{"formula": "spinel Sc2MnSe4(310) slab", "xc": "r2SCAN", "r2SCAN molecular adsorption energy of H2O [eV]": -1.27}
{"formula": "monoclinic CoFe3B4(012) slab", "sg": "Pm, No. 6", "xc": "RPBE", "E_ads(O) from RPBE [eV]": -0.46}
{"formula": "cubic In27P26N", "sg": "F-43m, No. 216", "xc": "r2SCAN+rVV10", "volumetric mass density [g/cm3]": 4.81, "E_hull (compound itself excluded from the hull) [meV per atom]": 23, "cohesive energy (E_coh) [eV/atom]": 3.45}
{"formula": "monoclinic WMgSr2O6(10-1) slab", "sg": "P2_1/c, No. 14", "xc": "r2SCAN", "surface energy γ [J m⁻²]": 1.3}
{"formula": "orthorhombic CuNa2As", "sg": "Cmcm, No. 63", "xc": "PBEsol", "volumetric mass density [g/cm3]": 3.74, "E_hull (compound itself excluded from the hull) [meV per atom]": -26}
{"formula": "Bi4As2S3", "sg": "P-3m1", "xc": "r2SCAN+rVV10", "modulus of elasticity in shear [GPa]": 28, "Young's modulus (Y) [GPa]": 70}
{"formula": "tetragonal SnAc5Te4(001) slab", "sg": "I4/m, No. 87", "xc": "r2SCAN", "remark": "on (001), next to Ac", "final-state energy for H2O dissociation onto adjacent sites (r2SCAN) [eV]": -1.47}
{"formula": "cubic Ti8ON7", "sg": "Fm-3m, No. 225", "xc": "r2SCAN", "V/N [Å³ per atom]": 10}